DFT results

We ran PBE0-D4//rev-vdW-DF2 on the sublimation 1/2 Ti2(C5Me5)2F6(s) → TiC10F3H15(g) (molecular crystal, space group P21/c, 6 formula units per primitive cell) (remark: the same calculation in rev-vdW-DF2 missed its lab check on differences between like compounds) and found that its electronic sublimation energy (no vibrational corrections) is 88.4 kJ/mol and its latent heat of sublimation at 298 K, estimated by subtracting 2RT from the static energy is 83.4 kJ/mol.